wurtzite GaN [P63mc], Rh on Ga's site, charge +2 by DFT-r2SCAN (remark: such values missed their lab check, which had only other elements) -> Ga 2p binding-energy shift from the defect-free crystal in the initial-state approximation (average of 10 atoms 3.2 Å from the defect center) 0.90 eV